{"formula": "AlN", "case": "S_N-Be_Al, charge +1, spin 1/2, about Cs symmetry, nucleus: Al with 4 N at 1.87 to 1.90 Å, 1.9 Å from the atom with the most spin, mean of 2 alike", "xc": "PBEsol on HSE06 geometries", "quadrupole coupling eQVzz/h of ²⁷Al [MHz]": 4.52, "net spin on the atom (in its Voronoi cell) [electrons]": 0.001}